{"formula": "rhombohedral MgZr2Rh4Zn", "sg": "#166", "xc": "r2SCAN", "volume [Å³/atom]": 15.7}
{"formula": "cubic Cs2RbVCl6", "sg": "#225", "xc": "r2SCAN+U+rVV10", "volume [Å³/atom]": 31.8}
{"formula": "orthorhombic TiMnCoGa", "sg": "#47", "xc": "r2SCAN", "volume [Å³/atom]": 13.1}
{"formula": "PrAuSn", "sg": "P63mc", "xc": "r2SCAN", "volume [Å³/atom]": 25.5}